First-principles data

We ran r²SCAN on ScNb5C6 in P-3m1 and found that its total magnetic moment per atom is 0.00 μB per atom.
When Cd2PI in P212121 is calculated with r²SCAN, the total magnetic moment per atom is 0.00 μB per atom.
When Hf2In8C in R-3m is calculated with r²SCAN, the total magnetic moment per atom is 0.00 μB per atom.
When Ba2Sr4Er3Nb3O18 in C2/m is calculated with r2SCAN+rVV10 (remark: 4f moments left out), the total magnetic moment per atom is 0.00 μB per atom.
When ZnGa4Se5 in Cmcm is calculated with HSE06+D3, the total magnetic moment per atom is 0.00 μB per atom.
We ran r2SCAN+rVV10 on In4SeS4 in C2/m and found that its total magnetic moment per atom is 0.00 μB per atom.
We ran r²SCAN on Mg4HfN4 in P2/m and found that its total magnetic moment per atom is 0.00 μB per atom.
We ran r²SCAN on SrCa3Cd2 in P6/mmm (remark: the magnetic order is undecided) and found that its total magnetic moment per atom is 0.08 μB per atom.
When Zr4AlC3 in P63/mmc is calculated with r2SCAN+rVV10, the total magnetic moment per atom is 0.00 μB per atom.
When Ra2HfO4 in I4/mmm is calculated with HSE06, the total magnetic moment per atom is 0.00 μB per atom.
When AgAl4 in R-3m is calculated with r²SCAN, the total magnetic moment per atom is 0.00 μB per atom.
When Cs4Fe3AuAl3H18 in P2/m is calculated with r2SCAN+rVV10, the total magnetic moment per atom is 0.00 μB per atom.
When SrRhGa2Al4 in P4/mmm is calculated with PBEsol, the total magnetic moment per atom is 0.00 μB per atom.
We ran r²SCAN on Hf2ReRh in Fm-3m and found that its total magnetic moment per atom is 0.00 μB per atom.
We ran r²SCAN on LiAlW2Si3N8 in Cm and found that its total magnetic moment per atom is 0.00 μB per atom.
We ran r2SCANh on Mg3ZnSi3As6Te in R3 and found that its total magnetic moment per atom is 0.00 μB per atom.
We ran r²SCAN on half-Heusler TiNiPb and found that its total magnetic moment per atom is 0.00 μB per atom.
When Lu3As2Se in I4/mmm is calculated with r2SCAN+rVV10, the total magnetic moment per atom is 0.00 μB per atom.
We ran r²SCAN on NiSi3P4 in Pmc21 and found that its total magnetic moment per atom is 0.00 μB per atom.
When Ta2WMo3 in P-3m1 is calculated with r²SCAN, the total magnetic moment per atom is 0.00 μB per atom.
We ran r²SCAN on Li2YZr2N4 in R-3m and found that its total magnetic moment per atom is 0.00 μB per atom.
When ZrTaC2 in R-3m is calculated with PBEsol, the total magnetic moment per atom is 0.00 μB per atom.
We ran r2SCAN+rVV10 on Pb6CdTe7 in R-3 and found that its total magnetic moment per atom is 0.00 μB per atom.
When Ge2TeSe in R3m is calculated with r2SCANh, the total magnetic moment per atom is 0.00 μB per atom.
When aluminum fluoride (AlF3) in Cmcm is calculated with r²SCAN, the total magnetic moment per atom is 0.00 μB per atom.
When PoTe4At5 in I4/mmm is calculated with r²SCAN, the total magnetic moment per atom is 0.00 μB per atom.
When KVMoO6 in Cm is calculated with r2SCAN+rVV10, the total magnetic moment per atom is 0.00 μB per atom.
We ran r²SCAN on CaY4PtAu9 in I4mm and found that its total magnetic moment per atom is 0.00 μB per atom.
We ran r²SCAN on Ba3Ga2Ge4 in Cmcm and found that its total magnetic moment per atom is 0.00 μB per atom.
We ran r²SCAN on Ca6AgIn2 in P42/mnm and found that its total magnetic moment per atom is 0.00 μB per atom.
When Zr3VBeB7 in P3m1 is calculated with r²SCAN, the total magnetic moment per atom is 0.00 μB per atom.
We ran r²SCAN on Si4B3O11N in P-6 and found that its total magnetic moment per atom is 0.00 μB per atom.